1. NiPtIr12 in P-1: r²SCAN theoretical band gap 0.00 eV
2. LiNbRuSi in F-43m: GAM bulk modulus 200 GPa
3. BeCdHg4Zn2Te8 in Cm, under 2 GPa pressure: PBEsol (remark: doubtful: the gap is so narrow that the bands may be crossed or inverted) theoretical band gap 0.10 eV
4. NdScOS2 in P4/nmm: PBEsol volume 18.2 Å³ per atom
5. Pt3AgZn2 in P4/mmm: PBEsol volume 14.6 Å³ per atom
6. LaMnNP in P4/nmm, +3% biaxial strain in the (001) plane: MACE-MPA-0 (machine-learned potential) volume 15.0 Å³ per atom
7. BaAu3Ga in I4mm: r²SCAN density of states within about 0.2 eV of the Fermi level 0.423 states/eV per atom
8. L10 NiFe, uniaxially strained by +3% along [100], zero transverse strain: PBEsol (remark: not the ground state) mean distance to the nearest neighbour 2.455 Å, shortest distance from Fe to its first shell of neighbours 2.455 Å, longest distance from Fe to its first shell of neighbours 2.529 Å